Computed values

Formula, Space group, Functional, Wavelength of the dip in reflectivity [nm], Reflectance at the dip [%]
tetragonal zinc indium antimonide (ZnInSb2), No. 122, r²SCAN+rVV10, 650, 14
Ir2P, Fm-3m, DFT (r2SCAN), 600, 28